Computed values

InKP<sub>2</sub>S<sub>7</sub> (C2), electron transport by HSE06+SOC -> Seebeck coefficient at 600 K (doping 1e+18 per cm³) -695 μV/K, Seebeck coefficient at 600 K (doping 1e+19 per cm³) -497 μV/K, Seebeck coefficient at 600 K (doping 1e+20 per cm³) -299 μV/K, Seebeck coefficient at 600 K (doping 1e+21 per cm³) -106 μV/K
Y<sub>4</sub>Sb<sub>3</sub>Te (Pmmm) by PBEsol+SOC -> resistivity rise at 300 K 0.36 % per K, resistivity at 77 K 3.5 μΩ cm, resistivity of 8nm wire along best of three axes at 300 K 37 μΩ cm, current weighted mean free path at 300 K 14 nm, Drude lifetime at 300 K 19 fs, electronic thermal conductivity by Wiedemann Franz at 300 K 36 W/(m K)
gugiaite (BeCa<sub>2</sub>Si<sub>2</sub>O<sub>7</sub>) by r²SCAN (remark: signs depend on the cell's orientation) -> piezoelectric stress coefficient (e14) 0.50 C/m², piezoelectric stress coefficient (e36) 0.11 C/m²
potassium tetrafluoroargentate(III) (I4/mcm), electron transport by HSE06+SOC (remark: The electrons are so heavy that they may hop rather than move in bands, which the calculation assumes) -> highest power factor over relaxation time (300 K) 11 ×10¹⁰ W/(m K² s), highest power factor over relaxation time (600 K) 10 ×10¹⁰ W/(m K² s), highest power factor over relaxation time (900 K) 7.9 ×10¹⁰ W/(m K² s)
MgY<sub>2</sub>Te<sub>4</sub> (C2/m), for T = 300 K by r2SCAN+rVV10 -> lattice thermal conductivity (a) 1.9 W/(m K), lattice thermal conductivity (b) 2.9 W/(m K), lattice thermal conductivity (c) 2.2 W/(m K)
V<sub>2</sub>TiSr<sub>3</sub>O<sub>9</sub> (C2) by r2SCAN+U (remark: without LO-TO splitting) -> highest zone-center phonon 819 cm-1
Sr2MnTiO6 (P4/mmm), at 300 K by r2SCAN+U -> lattice thermal conductivity within one 100 nm grain (a) 5.8 W/(m K), lattice thermal conductivity within one 100 nm grain (b) 5.8 W/(m K), lattice thermal conductivity within one 100 nm grain (c) 7.6 W/(m K)
ordered Sr<sub>3</sub>SbAs<sub>0.5</sub>P<sub>0.5</sub> (P2<sub>1</sub>/c), for T = 300 K by r2SCAN+rVV10 -> frequency below which heat is carried in 100 nm grains (50%) 65 cm-1, frequency below which heat is carried in 100 nm grains (90%) 152 cm-1
Cu2Te2O5Br2 (P-4), at 300 K by r²SCAN -> median free path (heat carriers) 13 nm, median speed (heat carriers) 1.6 km/s, median lifetime (heat carriers) 8.1 ps
ScLaS<sub>3</sub> (Pnma) by r²SCAN -> theoretical least direct gap 2.06 eV
Ca11(CN2)2N6 (P42/mnm) by r²SCAN -> rms displacement along one axis at 298 K (Ca) 0.093 Å, rms displacement along one axis at 298 K (C) 0.094 Å, rms displacement along one axis at 298 K (N) 0.107 Å
zinc-blende ZnSe (F-43m) by r²SCAN -> largest shear thickness coupling k2 0.0 %, largest clamped film e31f 0.00 C/m², largest harvesting figure 0 GPa